Simulation summary

Cu4(SO4)Se [P213] by r2SCAN+rVV10 => net magnetization 0.00 Bohr magnetons per atom
CuZrSbO₅ [Cmc2₁] by r2SCAN+rVV10 => theoretical band-gap energy 0.22 eV